Computed values

With DFT-PBEsol, we obtain for Cs2KLuCl6 in Fm-3m (remark: without LO-TO splitting) a maximum zone-center phonon frequency (no LO-TO splitting) of 290 cm-1.
Calculations on TiCoCuAl in Pmmm with EAM (force field) (remark: doubtful: it relaxed to a cell whose proportions differ from the given one's by over 8%; without LO-TO splitting) yield a maximum zone-center phonon frequency (no LO-TO splitting) of 302 cm-1.
Calculations on Cs3K2AgSb2 in R-3m with DFT (r2SCAN) (remark: without LO-TO splitting) yield a maximum zone-center phonon frequency (no LO-TO splitting) of 178 cm-1.
With hybrid DFT (HSE06), we obtain for Os2O5 in C2/m (remark: without LO-TO splitting) a maximum zone-center phonon frequency (no LO-TO splitting) of 795 cm-1.
Calculations on ordered In0.6Al0.4As0.2Sb0.8 in R3m (biaxial ε_∥ = -1%, (0001) plane) with DFT (r2SCAN) (remark: without LO-TO splitting) yield a maximum zone-center phonon frequency (no LO-TO splitting) of 353 cm-1.
With DFT-PBEsol, we obtain for SrAgSn in Imm2 (remark: without LO-TO splitting) a maximum zone-center phonon frequency (no LO-TO splitting) of 149 cm-1.
With MACE-MPA-0+D3(BJ) (machine-learned potential), we obtain for Ba2AlO3Br in P4/nmm (remark: without LO-TO splitting) a maximum zone-center phonon frequency (no LO-TO splitting) of 695 cm-1.
With DFT-PBEsol, we obtain for SnSiO4 in Cmmm (remark: without LO-TO splitting) a maximum zone-center phonon frequency (no LO-TO splitting) of 826 cm-1.
With MACE-MPA-0 (machine-learned potential), we obtain for Sr2Li2CoO2S2 in I4/mmm (+1.5% uniaxial deformation along [001], cell otherwise fixed) (remark: doubtful: it relaxed to a cell whose proportions differ from the given one's by over 8%; without LO-TO splitting) a maximum zone-center phonon frequency (no LO-TO splitting) of 481 cm-1.
Calculations on VMo in Imma (constrained to the NbMo lattice) with MACE-MPA-0 (machine-learned potential) (remark: without LO-TO splitting) yield a maximum zone-center phonon frequency (no LO-TO splitting) of 206 cm-1.
Calculations on BaMgZrSe4 in P4/nbm with DFT-PBEsol (remark: without LO-TO splitting) yield a maximum zone-center phonon frequency (no LO-TO splitting) of 333 cm-1.
Calculations on MoSiGe in P3_212 (biaxial ε_∥ = +1.5%, (0001) plane) with hybrid DFT (HSE06) (remark: without LO-TO splitting) yield a maximum zone-center phonon frequency (no LO-TO splitting) of 371 cm-1.
Calculations on ScLaNi4 in F-43m with PET-OMat-S (machine-learned potential) (remark: without LO-TO splitting) yield a maximum zone-center phonon frequency (no LO-TO splitting) of 268 cm-1.
With rVV10, we obtain for beta-TiBr3 in P6_3/mcm (P = 3 GPa) (remark: without LO-TO splitting) a maximum zone-center phonon frequency (no LO-TO splitting) of 285 cm-1.
Calculations on Fr2CuAgO4 in Amm2 (+2% uniaxial deformation along [100]) with hybrid DFT (HSE06) (remark: without LO-TO splitting) yield a maximum zone-center phonon frequency (no LO-TO splitting) of 641 cm-1.
Calculations on SiF4 in I-43m with PBEsol+D3 (remark: without LO-TO splitting) yield a maximum zone-center phonon frequency (no LO-TO splitting) of 962 cm-1.
With DFT-PBEsol, we obtain for ordered LiGaSe1.5Te0.5 in C2 (biaxial ε_∥ = -2%, (010) plane) (remark: without LO-TO splitting) a maximum zone-center phonon frequency (no LO-TO splitting) of 354 cm-1.
Calculations on BaNi3 in R-3m (+2% uniaxial deformation along [0001]) with PET-OMat-S (machine-learned potential) (remark: without LO-TO splitting) yield a maximum zone-center phonon frequency (no LO-TO splitting) of 257 cm-1.
With DFT (r2SCAN), we obtain for InAl2Sb3 in I-4m2 (remark: without LO-TO splitting) a maximum zone-center phonon frequency (no LO-TO splitting) of 329 cm-1.
Calculations on CaFePtSi2 in I-4m2 with MACE-MPA-0 (machine-learned potential) (remark: without LO-TO splitting) yield a maximum zone-center phonon frequency (no LO-TO splitting) of 352 cm-1.
With MACE-MPA-0 (machine-learned potential), we obtain for Mg2Cd2HgS5 in Imm2 (remark: without LO-TO splitting) a maximum zone-center phonon frequency (no LO-TO splitting) of 330 cm-1.
With HISS, we obtain for MgBiO3 in R-3 (+1% biaxial strain in the (10-10) plane) (remark: without LO-TO splitting) a maximum zone-center phonon frequency (no LO-TO splitting) of 656 cm-1.
Calculations on SnPtS2Te2 in P3m1 with r²SCAN+D3(BJ) (remark: without LO-TO splitting) yield a maximum zone-center phonon frequency (no LO-TO splitting) of 307 cm-1.
With DFT-PBEsol, we obtain for ScHfAuZn in P4mm (remark: without LO-TO splitting) a maximum zone-center phonon frequency (no LO-TO splitting) of 224 cm-1.